Calculated properties

We ran r2SCAN+U+rVV10 on MnNbP2O6 [P1, #1] and found that its site magnetic moment (max.) is 4.23 Bohr magnetons, its volume magnetization μ0M is 0.00 T and its min(E_non-FM) − EFM is -2 meV per magnetic atom.